{"formula": "TiTaO4", "sg": "P-421m", "xc": "HSE06 hybrid DFT", "volume [Å³/atom]": 11.3}
{"formula": "tetragonal ordered Sn₀.₁₂₅Ge₀.₃₇₅Si₀.₅", "sg": "I4̄2m, tetragonal", "xc": "HSE06 hybrid DFT", "volume [Å³/atom]": 22.7}